DFT results

With DFT (r2SCAN), we obtain for Dy2Cu2In (P4/mbm, #127) an average Bader volume per Dy atom of 17.5 Å3, an average Bader volume per Cu atom of 20.2 Å3 and an average Bader volume per In atom of 28.2 Å3.
Calculations on TlPuVO6 (C2, #5) with r2SCAN shifted to the HSE06 gap yield a long-wavelength refractive index of 2.00, an optical permittivity ε_opt of 4.00, a refractive index n (λ = 589 nm) of 2.08, a double refraction at long wavelengths of 0.185, a refractive-index anisotropy at 589 nm of 0.178 and an optical absorption edge at 1 μm⁻¹ (direct transitions only) of 2.81 eV.
Calculations on LaPtSi (P213, #198) with DFT (r2SCAN) yield a DOS at EF of 0.46 per eV per atom.
With DFT (r2SCAN), we obtain for YNiIr2Al4 (R-3m, #166) an imaginary part of the interband dielectric function at 0.5 eV of 61, an imaginary part of the interband dielectric function at 0.75 eV of 40, an imaginary part of the interband dielectric function at 1 eV of 36, an imaginary part of the interband dielectric function at 1.25 eV of 26, an imaginary part of the interband dielectric function at 1.5 eV of 19 and an imaginary part of the interband dielectric function at 2 eV of 14.